Task: estimate the HSE result for Cr2B (space group I4/mcm).
Answer: average DOS within approximately ±0.2 eV of the Fermi level 0.374 states/eV per atom

Q: What does r²SCAN give for orthorhombic Sb₄SeTe₅ (space group Imm2, No. 44) (pressure: 1.5 GPa)?
A: The average DOS within approximately ±0.2 eV of the Fermi level is 0.617 states/eV per atom.

Task: estimate the r²SCAN result for cubic NiZnAs (space group F-43m, No. 216).
Answer: average DOS within approximately ±0.2 eV of the Fermi level 0.433 states/eV per atom and average Fermi velocity 6.778 10⁵ m/s

Q: What does GGA-PBEsol give for tetragonal Mn₂CoInN (space group P4/mmm, No. 123) (+2% equibiaxial strain in (001))?
A: The average DOS within approximately ±0.2 eV of the Fermi level is 1.020 states/eV per atom, the spin polarization P close to the Fermi level is -8.68 %, the largest single-site spin moment (m_max) is 1.688 μ_B and the ⟨σ_∥⟩ (tension positive) is 7.345 GPa.

Q: What does HSEsol give for hexagonal NbS (space group P-6m2, No. 187) (+1% equibiaxial strain in (10-10))?
A: The average DOS within approximately ±0.2 eV of the Fermi level is 0.503 states/eV per atom, the average Fermi velocity is 6.954 10⁵ m/s, the energy difference ΔE with respect to the unstrained lattice is 3.708 meV/atom and the ⟨σ_∥⟩ (tension positive) is 4.006 GPa.

Task: estimate the DFT-LDA result for trigonal Y₃Sb₂Te (space group P-3m1, No. 164).
Answer: average DOS within approximately ±0.2 eV of the Fermi level 0.285 states/eV per atom

Task: estimate the DFT-LDA result for CuNi2Se4 (space group C2/m).
Answer: average DOS within approximately ±0.2 eV of the Fermi level 0.609 states/eV per atom

Q: What does HSE give for tetragonal Sr₂Pd₃CuBi₄ (space group P-4m2, No. 115)?
A: The average DOS within approximately ±0.2 eV of the Fermi level is 0.389 states/eV per atom.

Q: What does DFT-LDA give for rhombohedral AlGa (space group R-3m, No. 166) ((0001) in-plane biaxial strain of -1.5%, no out-of-plane cell relaxation)?
A: The average DOS within approximately ±0.2 eV of the Fermi level is 0.390 states/eV per atom and the average Fermi velocity is 14.15 10⁵ m/s.

Q: What does LDA+U give for NaMg5 (space group P6/mmm)?
A: The average DOS within approximately ±0.2 eV of the Fermi level is 0.392 states/eV per atom.

Task: estimate the r²SCAN result for orthorhombic Sr₂PtPdPb₄ (space group Amm2, No. 38).
Answer: average DOS within approximately ±0.2 eV of the Fermi level 0.362 states/eV per atom

Q: What does optB88-vdW give for tetragonal Zr₅In₂Sn (space group I4/mmm, No. 139) (at the lattice parameters of Ti₅In₂Sn)?
A: The average DOS within approximately ±0.2 eV of the Fermi level is 0.764 states/eV per atom.

Q: What does GGA-PBEsol give for CoAg (space group R-3m) (at 8 GPa)?
A: The average DOS within approximately ±0.2 eV of the Fermi level is 1.123 states/eV per atom, the average Fermi velocity is 3.218 10⁵ m/s, the spin polarization P close to the Fermi level is -74.21 %, the largest single-site spin moment (m_max) is 1.691 μ_B and the orbital magnetic moment μ_L of the most magnetic species is 0.085 μ_B.

Q: What does rVV10 give for rhombohedral GeSi₈C (space group R3m, No. 160)?
A: The average DOS within approximately ±0.2 eV of the Fermi level is 0.052 states/eV per atom.

Task: estimate the HSE result for Ba2MgZnN (space group P4/mmm).
Answer: average DOS within approximately ±0.2 eV of the Fermi level 0.569 states/eV per atom

Task: estimate the GGA-PBEsol result for TaFeGa5 (space group P4/mmm) (-0.75% biaxial strain in the (001) plane) (remark: doubtful: the k-mesh, or the interpolation on it, may be too coarse).
Answer: average DOS within approximately ±0.2 eV of the Fermi level 0.493 states/eV per atom

Q: What does r²SCAN give for hexagonal CsNbCl₃ (space group P6₃/mmc, No. 194) (remark: doubtful: a missing or small moment may come from starting with too little spin, or none)?
A: The average DOS within approximately ±0.2 eV of the Fermi level is 0.365 states/eV per atom.

Q: What does GGA-PBEsol give for LaRuPbSi (space group P21/m) (-1% uniaxial strain along [010])?
A: The average DOS within approximately ±0.2 eV of the Fermi level is 0.441 states/eV per atom, the energy difference ΔE with respect to the unstrained lattice is 0.807 meV/atom and the tension-positive uniaxial stress is -1.195 GPa.

Task: estimate the PBEsol+D3 result for CsKMgPb (space group Amm2).
Answer: average DOS within approximately ±0.2 eV of the Fermi level 0.365 states/eV per atom

Task: estimate the HSE result for monoclinic FeTa₂TeS₅ (space group Cm, No. 8).
Answer: average DOS within approximately ±0.2 eV of the Fermi level 0.074 states/eV per atom, spin polarization P close to the Fermi level 30.06 % and largest single-site spin moment (m_max) 2.642 μ_B

Q: What does GGA-PBEsol give for Ta4SnC2Te (space group P-6m2)?
A: The average DOS within approximately ±0.2 eV of the Fermi level is 0.479 states/eV per atom.

Q: What does r²SCAN give for monoclinic Co₄Ni₃Cu (space group P2/m, No. 10) (+2% axial strain in the [010] direction)?
A: The average DOS within approximately ±0.2 eV of the Fermi level is 0.812 states/eV per atom, the spin polarization P close to the Fermi level is -66.68 % and the largest single-site spin moment (m_max) is 1.946 μ_B.

Task: estimate the OFR2 result for Ir3Co (space group I4/mmm) (+1% uniaxial strain along [001]).
Answer: average DOS within approximately ±0.2 eV of the Fermi level 1.125 states/eV per atom, average Fermi velocity 4.342 10⁵ m/s, spin polarization P close to the Fermi level 2.00 % and largest single-site spin moment (m_max) 1.370 μ_B

Task: estimate the r²SCAN result for cubic MnAl (space group Pm-3m, No. 221) ((001) in-plane biaxial strain of +2.4%, no out-of-plane cell relaxation).
Answer: average DOS within approximately ±0.2 eV of the Fermi level 0.501 states/eV per atom, average Fermi velocity 5.571 10⁵ m/s, spin polarization P close to the Fermi level -44.25 % and largest single-site spin moment (m_max) 3.469 μ_B
Measurements on unstrained MnAl (τ, P4/mmm) find an ordered moment of 1.94 μB (for Mn).

Q: What does TPSS give for monoclinic Sn₅Pb₄Si (space group Cm, No. 8)?
A: The average DOS within approximately ±0.2 eV of the Fermi level is 0.156 states/eV per atom.

Q: What does BEEF-vdW give for rhombohedral Ti₂S₃ (space group R-3, No. 148) (+3% uniaxial deformation along [11-20], cell otherwise fixed)?
A: The average DOS within approximately ±0.2 eV of the Fermi level is 0.702 states/eV per atom.

Q: What does GGA-PBEsol give for cubic YVNi₄ (space group F-43m, No. 216) (remark: not the ground state)?
A: The average DOS within approximately ±0.2 eV of the Fermi level is 1.458 states/eV per atom, the spin polarization P close to the Fermi level is 53.40 % and the largest single-site spin moment (m_max) is 1.949 μ_B.

Task: estimate the rMS-RPBEl result for hexagonal Sn₄C₂TeSe (space group P-6m2, No. 187).
Answer: average DOS within approximately ±0.2 eV of the Fermi level 0.401 states/eV per atom

Q: What does LDA (VWN) give for cubic Na₂ScRuO₆ (space group Fm-3m, No. 225)?
A: The average DOS within approximately ±0.2 eV of the Fermi level is 0.320 states/eV per atom.

Task: estimate the HSE12 result for trigonal Hf₅TaNbC₃ (space group P3m1, No. 156).
Answer: average DOS within approximately ±0.2 eV of the Fermi level 0.289 states/eV per atom

Task: estimate the r2SCAN+D3(BJ) result for monoclinic TaPtS₄ (space group P2/m, No. 10) (at the lattice parameters of TaPtSe₄).
Answer: average DOS within approximately ±0.2 eV of the Fermi level 0.515 states/eV per atom

Q: What does BEEF-vdW give for tetragonal Sc₅Ir₄Pd (space group P4/mmm, No. 123)?
A: The average DOS within approximately ±0.2 eV of the Fermi level is 0.314 states/eV per atom.